DFT results

Formula & Space group & Method & Shear elastic modulus [GPa] & Modulus of elasticity [GPa] & Transverse contraction ratio & ρ_calc [g/cm³] & Inverse volume compressibility [GPa] & Universal anisotropy factor A_U \\
\hline
La₂CaN & R3m, no. 160 & r2SCAN+rVV10 & 15.8 & 41.7 & 0.32 & 4.61 & 37.6 & 2.3 \\